| Compound | System | Functional | Remark | Result |
|---|---|---|---|---|
| gaseous Co(acac)(CO)⁺ | quartet, cation of: (acetylacetonato)(carbonyl)cobalt | ωB97X-D3(BJ) | - | Hirshfeld partial charge on cobalt 0.60 e; acac ligand charge (Hirshfeld) 0.11 e; CO ligand charge (Hirshfeld) 0.29 e; Hirshfeld spin density on Co 2.65; sum of Hirshfeld atomic spin populations over the acac ligand 0.30; spin population (Hirshfeld) of coordinated CO 0.04 |
| amorphous In-Ga mixed oxide with a molar In-to-Ga ratio of 1:5 | O atom (bonded to 1 In and 2 Ga; 3.23 Å from the defect) at an O vacancy (charge 0; the missing O was bonded to 2 In and 2 Ga; nearest metals Ga at 1.0 Å, Ga at 2.2 Å, In at 2.2 Å, In at 2.8 Å and Ga at 3.2 Å) | r2SCAN meta-GGA | such values missed their lab check; a learned potential made the glass | ¹⁷O quadrupolar coupling constant C_Q 5.71 MHz; η (EFG) 0.24 |
| a-Al2O3/1L-MoS2 heterostructure | O dangling bond (backed by two Al) (charge 0; spin moment 1 μB; 1.7 Å into the amorphous Al2O3 from the interface; nearest its centre are O at 0.0 Å, Al at 1.8 Å and Al at 1.9 Å) in a stack | PBEsol on HSE06+D3(BJ) geometries | atoms' shifts narrowly missed their lab check; one small model of the interface | initial-state shift in the 1s binding energy of one oxygen atom caused by the defect centered 3.0 Å away -0.24 eV; initial-state shift in the 1s binding energy of one oxygen atom caused by the defect centered 3.1 Å away -0.16 eV; initial-state shift in the 2p binding energy of one sulfur atom caused by the defect centered 3.3 Å away -0.10 eV; initial-state shift in the 1s binding energy of one oxygen atom caused by the defect centered 3.3 Å away -0.08 eV; initial-state shift in the 1s binding energy of one oxygen atom caused by the defect centered 3.5 Å away -0.07 eV; defect-induced ΔE_B(Al 2p) (initial state, averaged over 2 atoms 3.6 Å from the defect center) -0.10 eV |
| B1 magnesium oxide | substitutional rhenium impurity at the magnesium site, charge state +2, 3 unpaired electrons, free-carrier scattering neglected, defect concentration 1 × 10²⁰ cm⁻³ | HSE06 (partly with r2SCAN force constants) + T-matrix and Boltzmann transport | the same calculation in r2SCAN missed its lab check on dopants that give free carriers; leaves out scattering by the defect's spin or reorientation | κ_L (300 K, defect mass perturbation only) 42.3 W m⁻¹ K⁻¹ |
| Ga2O3 in the amorphous state | Ga atom (bonded to 5 O at 1.87 to 2.06 Å), sample 7, generated by quenching, no defect introduced | HSE06 on r2SCAN geometries | such values missed their lab check; a learned potential made the glass | ⁷¹Ga QCC (C_Q) -20.6 MHz |
| surface reaction Al(CH3)ClF* → Al(CH3)Cl* + F* on aluminum-terminated D023-ZrAl3(110) | - | RPBE//rev-vdW-DF2 | this method puts whole depositions too far uphill | reaction energy E_rxn, non-interacting separate adsorbates 0.23 eV |
| pristine bixbyite-type Y2O3(111) | C atom (in C3H9Si; bonded to 3 H and Si, and to Y of the surface) of reacted SiMe3Cl (split into C3H9Si (on O and Y) and Cl (on Y)), areal coverage of 0.52 per square nanometer | r2SCAN+rVV10 | other products may be lower | min. C-H bond distance 1.09 angstrom; longest C-H bond distance 1.10 angstrom; length of the C–Si bond 1.90 angstrom; distance from adsorbate C to the bonded surface Y atom 2.99 angstrom; Δz above the uppermost heavy atom of the adsorbate-free surface 2.0 angstrom |
| Hf in place of one Si atom 2.7 Å below the Si-terminated hexagonal MoSi2(10-11) surface | - | BEEF-vdW on rescaled rev-vdW-DF2 geometries | the same calculation in rev-vdW-DF2 missed its lab check on pure metals | formation energy of substitutional Hf on the Si site (referenced to the elemental solids) 1.03 eV; ΔE_seg (this site minus the equivalent site at 4.5 Å depth) -0.43 eV |